First-principles data

When MgGeP2 (Pna21) is calculated with HSE06, the computed direct gap Eg^dir is 2.38 eV. Experiment gives MgGeP2 (sphalerite, F-43m) a band gap of 2.0 eV.